DFT results

## SnCr7Al7TlSb8O48 (P1)
r2SCAN+U results
density: 5.87 g/cm³
energy above competing phases: 43 meV/atom

## Ir8Ti2CsSb2 (P4/mmm)
DFT (r2SCAN) results
density: 13.24 g/cm³
energy above competing phases: 27 meV/atom
cohesive energy: 6.15 eV/atom
states at Fermi level: 0.68 per eV per atom

## AgIn5Hf2B8O24 (P-1)
DFT (r2SCAN) results
shear modulus: 70 GPa
Young's modulus: 183 GPa

## GeV2MoO10 (P4/n)
r2SCAN+U results
calculated least direct gap: 1.65 eV

## TiZr2Si(101) (P4_2/n)
DFT (r2SCAN) results
work function: 3.67 eV

## AlLaSrGeO6 (R3), Au at an interstitial site
the study of a defect (r2SCAN, against HSE06's band edges) results
defect's formation energy in mid-gap, under the growth that favours it: 9.14 eV
mid-gap cost of interstitial Au from its element: 9.14 eV

## Pd2CoAs6 (Pbca)
DFT (r2SCAN) results
bulk modulus: 127 GPa

## GaCr3O6 (R3)
hybrid DFT (HSE06) results
calculated band gap: 4.56 eV

## rhombohedral perovskite mercury titanate (R3c)
hybrid DFT (HSE06) results
volume: 11.5 Å³/atom

## SrAgCuTe2 (Pnma)
HSE06+D3 results
calculated least direct gap: 1.73 eV
calculated band gap with spin-orbit coupling: 1.51 eV
density: 6.84 g/cm³
energy above competing phases: 18 meV/atom

## Sr4Nd4Ga3AlO16 (P1)
DFT (r2SCAN) results
remark: or more
hole mass in the heaviest direction: 50 mₑ

## MgGa26N27 (F-43m)
DFT (r2SCAN) results
density: 5.96 g/cm³
energy above competing phases: 35 meV/atom
cohesive energy: 4.42 eV/atom
states at Fermi level: 0.19 per eV per atom

## barium hexafluorostannate(11-20) (R-3), atoms: as cut, against: Si
HSE06, as a correction to r2SCAN+rVV10 results
ionisation energy by HSE06: 11.15 eV
electron affinity by HSE06: 3.31 eV

## Ni3Th (R-3m)
r2SCAN+rVV10 results
density: 11.57 g/cm³
energy above competing phases: 5 meV/atom
cohesive energy: 5.65 eV/atom
states at Fermi level: 0.53 per eV per atom

## Pd2CuTe2 (C2)
DFT (r2SCAN) results
shear modulus: 23 GPa
Young's modulus: 62 GPa

## Zr6Sc3K2O6N6 (Cm)
DFT (r2SCAN) results
formation energy: -2.55 eV/atom

## Ni5Pt3 (Immm), (114) surface
DFT (r2SCAN) results
work function: 4.97 eV

## KIr2O4 (Pmmn), neutral O vacancy, O-rich
DFT (r2SCAN) results
formation energy: 2.67 eV

## Zn2GeS4 (I-42m), (211) surface
DFT (r2SCAN) results
surface energy: 0.51 J/m2

## LiAlTeSe (Pna21)
hybrid DFT (HSE06) results
calculated least direct gap: 3.72 eV

## Mo3TiC4 (Pm)
DFT (r2SCAN) results
shear modulus: 197 GPa
Young's modulus: 493 GPa

## BaSi4O9 (Pbcm), (010) surface
DFT (r2SCAN) results
ionization energy: 5.24 eV

## FeHo7I12 (R-3)
r2SCAN+rVV10 results
density: 6.37 g/cm³
energy above competing phases: -7 meV/atom
measured: density 6.323 g/cm³ (single crystal, 293 K, X-ray density, single-crystal X-ray diffraction)

## BiGe7O15F (P1), no spin
hybrid DFT (HSE06) results
calculated band gap: 4.86 eV